Simulation summary

Compound & Symmetry & Theory & Bulk modulus [GPa] \\
\hline
rhombohedral CsAsF$_{6}$ & R-3 & DFT (r2SCAN) & 15 \\